First-principles data

## Ga vacancy with added 3 H near the interface of Si3N4 on the polar faces of Al0.25Ga0.75N, 3.2 Å inside Al₀.₂₅Ga₀.₇₅N from interface 1, where its (0001) metal face meets Si₃N₄
hybrid DFT (HSE06) results
remark: one site in one model; this method missed its lab check
transition level above valence band of Al0.25Ga0.75N (+1/0): 0.65 eV